Simulation summary

Free carriers (electrons) in Mg6GeO8 (Fm-3m, cubic) was studied in r2SCAN + spin-orbit coupling, where its Seebeck coefficient at 900 K (doping 1e+18 per cm³) equals -512 μV/K, its Seebeck coefficient at 900 K (doping 1e+19 per cm³) equals -316 μV/K and its Seebeck coefficient at 900 K (doping 1e+20 per cm³) equals -138 μV/K.